At the r2SCAN+rVV10//rev-vdW-DF2 level, CFC(O)O(a) → CC(O)O(a) + F(a) on the Rh(211) facet (remark: the same calculation in rev-vdW-DF2 missed its lab check; the slab's lower magnetic state isn't used) shows a forward barrier E_a,fwd, referenced to the adsorbed reactant of 0.66 eV. At the optB88-vdW//rev-vdW-DF2 level, Al–ligand bond cleavage on Al-terminated Al₃Ta(110) (Al(N(CH₃)₂)I* → AlI* + N(CH₃)₂*) (remark: the same calculation in rev-vdW-DF2 missed its lab check) shows a forward barrier E_a,fwd, referenced to the adsorbed reactant of 1.12 eV. According to rev-vdW-DF2, H loss from SiH₃Cl* to give SiH₂Cl* and H* on Si-terminated C49-TiSi₂(021) (a axis shortest, b axis longest) (remark: this method missed its lab check; the saddle has no imaginary mode on a rigid slab) has a forward barrier E_a,fwd, referenced to the adsorbed reactant of 0.14 eV and a transition-state energy relative to the gas-phase reactant of -0.27 eV. According to r2SCAN+rVV10//rev-vdW-DF2, CNH₂* → CNH* + H* on Ni/Si-terminated NiSi(111) (remark: the same calculation in rev-vdW-DF2 missed its lab check) has a forward barrier E_a,fwd, referenced to the adsorbed reactant of 0.87 eV. At the optB88-vdW//rev-vdW-DF2 level, Al(CH₃)BrCl* → Al(CH₃)Cl* + Br* on the Al-terminated Al₃Ti(110) surface (remark: the same calculation in rev-vdW-DF2 missed its lab check; the top lies below the separated reactants or products) shows a forward barrier E_a,fwd, referenced to the adsorbed reactant of 0.13 eV and a transition-state energy relative to the gas-phase reactant of -1.67 eV. According to rev-vdW-DF2, cleavage of chlorine from surface-bound SiBr₂Cl₂, with SiBr₂Cl and Cl both staying adsorbed, on tetragonal MoSi₂(112) terminated by silicon (remark: this method missed its lab check) has a forward barrier E_a,fwd, referenced to the adsorbed reactant of 0.67 eV and a transition-state energy relative to the gas-phase reactant of 0.18 eV. According to r2SCAN+rVV10//rev-vdW-DF2, RuO(OH)(a) → RuO₂(a) + H(a) on the Ru(101̄5) facet (remark: the same calculation in rev-vdW-DF2 missed its lab check) has a forward barrier E_a,fwd, referenced to the adsorbed reactant of 0.88 eV. According to rev-vdW-DF2, SiCl₄* → SiCl₃* + Cl* on Co/Si-terminated CoSi₂(110) (remark: this method missed its lab check; the saddle is mainly another motion than the bond's breaking) has a forward barrier E_a,fwd, referenced to the adsorbed reactant of 0.47 eV and a transition-state energy relative to the gas-phase reactant of 0.05 eV. According to rev-vdW-DF2, the reaction IrO(cod)* → Ir(cod)* + O* on Ir(111) (cod: 1,5-cyclooctadiene) (remark: this method missed its lab check) has a forward barrier E_a,fwd, referenced to the adsorbed reactant of 0.07 eV. At the optB88-vdW//rev-vdW-DF2 level, the reaction Hacac* → acac* + H* on Si-terminated PtSi(011) (axes b < a < c) (Hacac: acetylacetone (enol), acac: acetylacetonate) (remark: the same calculation in rev-vdW-DF2 missed its lab check) shows a forward barrier E_a,fwd, referenced to the adsorbed reactant of 1.02 eV and a transition-state energy relative to the gas-phase reactant of -1.04 eV. At the r2SCAN+rVV10//rev-vdW-DF2 level, SiBr₂N(CH₃)₂* → SiBrN(CH₃)₂* + Br* on the Si-terminated TaSi₂(101̄2) surface (remark: the same calculation in rev-vdW-DF2 missed its lab check) shows a forward barrier E_a,fwd, referenced to the adsorbed reactant of 0.45 eV. At the optB88-vdW//rev-vdW-DF2 level, CH₃CH* → CH₃C* + H* on Al/Rh-terminated RhAl(110) (remark: the same calculation in rev-vdW-DF2 missed its lab check) shows a forward barrier E_a,fwd, referenced to the adsorbed reactant of 0.56 eV. According to r2SCAN+rVV10//rev-vdW-DF2, the Mo(CH₂CHCHCH₂)₂* fragmentation step giving Mo(CH₂CHCHCH₂)* + CH₂CHCHCH₂* on an Mo(110) slab (remark: the same calculation in rev-vdW-DF2 missed its lab check; the barrier may be too low, as DFT didn't follow the whole path; the barrier may be far too high, as the path may not begin at the reactant's lowest pose) has a forward barrier E_a,fwd, referenced to the adsorbed reactant of 1.12 eV. According to rev-vdW-DF2, the reaction cyclo[CH(Si)CHCHCHCH]* → (Cp)* + Si* on Si-terminated NbSi2(10-12) (remark: this method missed its lab check; the barrier may be too low, as DFT didn't follow the whole path) has a forward barrier E_a,fwd, referenced to the adsorbed reactant of 1.03 eV. At the rev-vdW-DF2 level, the reaction Ni(dmap)2* → Ni(CH3N(CH3)CH2C(CH3)O)(dmap)* + H* on Ni-terminated δ-Ni2Si(100) (axes b < a < c) (dmap: 1-dimethylamino-2-propoxide) (remark: this method missed its lab check; the barrier may be too low, as DFT didn't follow the whole path) shows a forward barrier E_a,fwd, referenced to the adsorbed reactant of 1.15 eV and a transition-state energy relative to the gas-phase reactant of -1.49 eV. According to r2SCAN+rVV10//rev-vdW-DF2, the (CH₃)₂NNH₂* fragmentation step giving N(CH₃)₂* + NH₂* on an Cu(111) slab (remark: the same calculation in rev-vdW-DF2 missed its lab check) has a forward barrier E_a,fwd, referenced to the adsorbed reactant of 0.86 eV and a transition-state energy relative to the gas-phase reactant of -0.32 eV.